Simulation summary

N at the Σ7 (21-30)[0001] symmetric tilt grain boundary in hcp Ru, one solute atom per 0.61 nm² by PBEsol (remark: the same calculation in r2SCAN missed its lab check) → min E_seg vs. interstitial solute in bulk Ru (E_seg < 0: segregation favored) -1.74 eV
InGaZnO₄ (amorphous), O atom (bonded to 2 In, 1 Ga and 1 Zn; 3.69 Å from the defect) at an O vacancy (charge 0; the missing O was bonded to 1 In and 3 Ga; nearest metals Ga at 1.8 Å, Ga at 2.3 Å, Ga at 2.3 Å, In at 2.4 Å and Ga at 3.6 Å) by r²SCAN (remark: such values missed their lab check; a learned potential made the glass; it may ionize in a larger cell) → ¹⁷O quadrupole coupling constant (C_Q) 2.71 MHz, η (EFG) 0.85
initially pristine wurtzite-phase ZnO (101̄0), with 3.0 O per nm² replaced by S, reaction O(surface) + H2S(g) → S(surface) + H2O(g), in-plane supercell area: 1.34 nm2 by r2SCAN+rVV10 (remark: not checked against measurements) → mean energy change of the reaction on going from zero to this coverage -1.21 eV, average reaction energy from 1.5 per nm² to this coverage -1.20 eV
quartz (SiO₂) (P3₂21), fluorine–arsenic complex (FO–AsSi), charge -1, spin 1/2, about C1 symmetry, nucleus: O with 1 Si at 1.60 Å and 1 As at 1.83 Å, 1.83 Å from the atom with the most spin by HSE06 (remark: this charge is never the stable one) → isotropic hyperfine interaction with the oxygen-17 nucleus -3.34 MHz, ¹⁷O anisotropic hfi parameter (A∥ − a)/2 -7.06 MHz, oxygen-17 quadrupole coupling constant (QCC) -6.56 MHz, quadrupole asymmetry parameter 0.56, Voronoi spin population of the atom 0.045 electrons, net s-electron spin within the atom's projector augmented-wave sphere 0.001 electrons
gaseous Al(cyclo[NSiH2NHSiH2])(CH3CH(CH3)O)(CH3) by ωB97X-D3(BJ) → μ 1.17 D
Mg-Hf co-doped h-BN-like GaN (25% Mg, 25% Hf of cation sites), constrained to be planar, zero stress, one Ga₂₄Mg₁₂Hf₁₂N₄₈ special quasirandom structure (SQS) by r2SCAN+rVV10 (remark: not checked against measurements) → a 3.497 angstrom, c-axis length 4.522 angstrom
amorphous In-Ga-Zn oxide (In:Ga:Zn = 4:2:3), Ga atom (bonded to 4 O; 3.48 Å from the defect) at interstitial H (charge +1; as a hydroxyl; nearest metals In at 2.7 Å, Ga at 2.7 Å, In at 2.8 Å, In at 2.8 Å and Ga at 3.2 Å) by HSE06 on r2SCAN geometries (remark: such values missed their lab check; a learned potential made the glass) → NQCC C_Q for Ga-71 15.1 MHz
bare W(110), tetrakis(tert-butoxo)hafnium adsorbed, 1.48 nm² cell, gas at 10 Pa by transition-state theory on r2SCAN+rVV10 → log10 θ_mol,eq (fractional, non-reactive) at 250 °C 0.0
single Ga-for-Mo substitution in the uppermost atomic plane of Mo(110) by rev-vdW-DF2 → z(Ga) − z(top atoms of clean surface) 0.25 angstrom, Ga displacement from the ideal lattice site 0.25 angstrom, Ga–Mo NN distance 2.79 angstrom, AIM atomic charge q_Ga -0.23 e, maximum atomic displacement d_max in the host 0.07 angstrom
Na atom dissolved interstitially in amorphous SrTiO₃, charge q = +1, E_F − E_VBM = E_g/2, mean of the per-cell minimum-energy sites by r2SCAN+rVV10 on r2SCAN geometries (remark: not checked against measurements; a learned potential made the glass) → solution energy relative to bulk Na -2.02 eV, solution energy relative to a free Na atom -3.16 eV
gas-phase dissociative ionization e⁻ + SnMe2(vinyl) → SnMe(vinyl)⁺ + CH3 + 2 e⁻ by PBE0-D3(BJ)//ωB97X-D3(BJ) (remark: not checked against measurements) → thermochemical reaction threshold ΔE(0 K) 9.21 eV
In₂O₃ (space group Ia-3) with 6.25% of the In atoms replaced by Ti (1.9×10²¹ cm⁻³), periodic supercell, dopant charge state q = 0, site next to 6 O, undoped r2SCAN cell parameters, site point group 2, SOC not included by r²SCAN (remark: the same calculation in HSE06 missed its lab check; another form is close in energy, and other methods may prefer it) → BM shift (undoped host, RBA, same electron density n) 1.716 eV, m*_e,opt of the undoped host in the RBA at matched carrier density 0.463 mₑ, bare plasma energy for the same number of electrons in the rigid bands of the undoped host 2.38 eV
θ-Al₂O₃, nitrogen substitutional on oxygen (NO), charge +2, spin 1/2, on the O site with 3 Al at a mean 1.83 Å, about C1 symmetry, nucleus: O with 3 Al at 1.76 to 1.87 Å, 2.56 Å from the atom with the most spin by HSE06 → isotropic hyperfine interaction with the oxygen-17 nucleus -7.48 MHz, ¹⁷O anisotropic hfi parameter (A∥ − a)/2 -4.66 MHz, oxygen-17 quadrupole coupling constant (QCC) 2.93 MHz, quadrupole asymmetry parameter 0.46, Voronoi spin population of the atom 0.025 electrons, net s-electron spin within the atom's projector augmented-wave sphere 0.001 electrons
amorphous oxide with a metal composition of In:Ga:Zn = 2:2:1, In atom (bonded to 5 O at 2.06 to 2.18 Å), defect-free, melt-quenched sample 1 by r²SCAN (remark: such values missed their lab check, which had only other elements; a learned potential made the glass) → indium-115 quadrupolar coupling C_Q 161 MHz, η (EFG) 0.33
SiH⁻ + NCO channel of dissociative attachment to SiH(NCO) in the gas phase by CCSD(T)//ωB97X-D3(BJ) (remark: not checked against measurements) → thermochemical reaction threshold ΔE(0 K) 3.45 eV
the reaction cyclo[C(CH3)CH2CH2CH2CH2]* → cyclo[C(CH3)CH2CH2CH2CH]* + H* on Ir(111) by rev-vdW-DF2 (remark: this method missed its lab check) → activation barrier relative to the adsorbed reactant 0.36 eV
slab model of the tetragonal HfO₂ (101) surface (P42/nmc, free-standing, 5 cation layers), NH₃ adsorbed on both surfaces at 3 per 45 Å² each, indexed to lattice parameters 3.6, 3.6 and 5.2 Å by LDA on r2SCAN+rVV10 geometries (remark: not checked against measurements) → relative energy of the parent bulk polymorph, referenced to bulk monoclinic P21/c 114.6 meV per cation
gas-phase dissociative electron attachment e⁻ + InMe2(iBu) → InMe(iBu)⁻ + CH3 by ωB97M-V//ωB97X-D3(BJ) (remark: not checked against measurements) → thermochemical reaction threshold ΔE(0 K) 1.45 eV
HN(CH₃)₂* dissociation to N(CH₃)₂* + H* over Si-terminated TiSi(210) (lattice constants b < c < a) by rev-vdW-DF2 → r(N···H) of the scissile bond in the transition structure 1.59 angstrom, transition-state imaginary-mode wavenumber with immobile slab atoms, sign dropped 752 cm⁻¹, net QTAIM charge on the adsorbate in the transition state -0.58 e, zero-point energy correction to the forward activation energy -0.25 eV
SiCl₄ adsorbate on the Si termination of hexagonal MoSi₂(101̄1) by rev-vdW-DF2 (remark: this method missed its lab check) → energy of adsorption (negative = exothermic) -0.42 eV, formation energy (gas-phase references: HCl, SiH₄, H₂) -3.58 eV
amorphous In-Ga-Zn oxide (In:Ga:Zn = 1:4:1), In atom (bonded to 6 O; 3.79 Å from the defect) at interstitial H (charge -1; as H on metal; nearest metals In at 1.9 Å, In at 2.0 Å, Zn at 2.8 Å, In at 2.9 Å and Ga at 3.2 Å) by HSE06 on r2SCAN geometries (remark: such values missed their lab check, which had only other elements; a learned potential made the glass; usually not the lowest form at this charge) → indium-115 quadrupolar coupling C_Q -190 MHz
F on O's site in amorphous In-Ga oxide (In:Ga = 1:2), at an O site originally bonded to Ga at 1.86 Å, Ga at 1.87 Å, Ga at 2.06 Å, Fermi level at the conduction band minimum, against ½F2 and ½O2 by HISS (remark: a learned potential made the glass; not checked against measurements; one site in one model) → formation energy in charge state +1 -0.29 eV
the rock-salt TaC(001) / fcc Rh(111) junction, listed from the bottom up, matched at 3:5 surface cells, strained by up to 2.2%, each crystal's close-packed rows turned from the last one's by 14° by r2SCAN + Landauer transport (remark: this method missed its lab check on sharp joins of pure metals; an idealized interface; it has moments that may be an artifact) → specific resistance 1.33 fΩ m², average electron backscattering probability at the interface for incidence from the lower TaC 49.0 %, ⟨R⟩ for electrons impinging from the top Rh lead 78.7 %, area-normalized Landauer conductance 0.4798 ×10¹⁵ S/m²
NiF* → Ni* + F* on Si-terminated NiSi₂(111) by rev-vdW-DF2 (remark: this method missed its lab check; the saddle is mainly another motion than the bond's breaking) → activation barrier relative to the adsorbed reactant 0.01 eV